Task: estimate the HISS result for molybdenum substituting for tungsten (Mo_W) in barium manganese tungstate (I4/mmm) (1 of 4 replaced) (remark: not the ground state).
Answer: net spin magnetisation per cell 20 Bohr magnetons and max. atomic spin moment ms 4.348 Bohr magnetons

Q: What does DFT-r2SCAN give for chromium substituting for scandium (Cr_Sc) in perovskite yttrium orthoscandate (1 of 8 replaced)?
A: The net spin magnetisation per cell is 3 Bohr magnetons and the max. atomic spin moment ms is 2.560 Bohr magnetons.

Task: estimate the LDA+U result for calcium substituting for yttrium (Ca_Y) in delafossite YCuO2 (R-3m) (1 of 7 replaced).
Answer: net spin magnetisation per cell 1 Bohr magnetons and max. atomic spin moment ms 0.130 Bohr magnetons

Task: estimate the rVV10 result for In7FeSe8 (Pm) (middle pair) (remark: doubtful: the moment doesn't fit the electron count, so bands are partly filled on this k-mesh).
Answer: net spin magnetisation per cell 6.666 Bohr magnetons and max. atomic spin moment ms 2.934 Bohr magnetons

Q: What does DFT-PBEsol give for silicon substituting for gallium (Si_Ga) (site 4 of 4) in ScGa4Al3N8 (Cm) (1 of 8 replaced) (remark: doubtful: this method may have relaxed the cell to another structure than the given one)?
A: The net spin magnetisation per cell is 0.091 Bohr magnetons and the max. atomic spin moment ms is 0.015 Bohr magnetons.

Q: What does r2SCAN+rVV10 give for a neutral native manganese interstitial (Mn_i) in MnAt2 (C2/m) (36-atom simulation cell) (remark: doubtful: the moment doesn't fit the electron count, so bands are partly filled on this k-mesh)?
A: The net spin magnetisation per cell is 4.287 Bohr magnetons and the max. atomic spin moment ms is 4.621 Bohr magnetons.

Task: estimate the PBEsol+U result for V substituting for Mo (site 1 of 2) in LiAlMo2O8 (P-1) (1 in 8).
Answer: net spin magnetisation per cell 1 Bohr magnetons and max. atomic spin moment ms 0.646 Bohr magnetons

Task: estimate the MS1 result for a neutral vacancy on the tellurium sublattice (V_Te) (site 3 of 4) in InGa4Te7 (Pmn21) (24-atom simulation cell) (remark: doubtful: the moment doesn't fit the electron count, so bands are partly filled on this k-mesh).
Answer: net spin magnetisation per cell 0.984 Bohr magnetons and max. atomic spin moment ms 0.199 Bohr magnetons

Q: What does WC give for tin substituting for aluminum (Sn_Al) (site 2 of 2) in LiAgAl2Se4 (I-4) (1 of 8 replaced) (remark: doubtful)?
A: The net spin magnetisation per cell is 0.021 Bohr magnetons and the max. atomic spin moment ms is 0.003 Bohr magnetons.

Task: estimate the DFT-r2SCAN result for nitrogen substituting for oxygen (N_O) (site 3 of 7) in dipotassium dimolybdate (P-1) (1 of 28 replaced).
Answer: net spin magnetisation per cell 1 Bohr magnetons and max. atomic spin moment ms 0.637 Bohr magnetons

Q: What does PBEsol+D3(BJ) give for germanium substituting for boron (Ge_B) in AlBN2 (P3m1) (1 of 9 replaced)?
A: The net spin magnetisation per cell is 0.993 Bohr magnetons and the max. atomic spin moment ms is 0.255 Bohr magnetons.

Q: What does r2SCAN+SOC give for a neutral H interstitial in LiYB4H16 (P-42m) (44-atom cell)?
A: The net spin magnetisation per cell is 1 Bohr magnetons, the max. atomic spin moment ms is 0.354 Bohr magnetons and the largest magnitude of the atomic orbital moment μL is 0.000 Bohr magnetons.

Task: estimate the DFT (LDA) result for cadmium substituting for silicon (Cd_Si) in reidite (zirconium(IV) silicate) (I41/a) (1 of 8 replaced).
Answer: net spin magnetisation per cell 2 Bohr magnetons and max. atomic spin moment ms 0.209 Bohr magnetons

Q: What does DFT-PBEsol give for aluminum substituting for tantalum (Al_Ta) in fergusonite lutetium orthotantalate (C2/c) (1 of 4 replaced)?
A: The net spin magnetisation per cell is 2 Bohr magnetons and the max. atomic spin moment ms is 0.436 Bohr magnetons.

Q: What does HISS give for tungsten substituting for vanadium (W_V) (9-fold site) in MgV4O10 (Amm2) (1 of 12 replaced)?
A: The net spin magnetisation per cell is 7 Bohr magnetons and the max. atomic spin moment ms is 0.775 Bohr magnetons.

Task: estimate the r2SCAN+rVV10 result for zirconium substituting for vanadium (Zr_V) in CsVN2 (Fd-3m) (1 of 8 replaced) (remark: doubtful).
Answer: net spin magnetisation per cell 0.185 Bohr magnetons and max. atomic spin moment ms 0.014 Bohr magnetons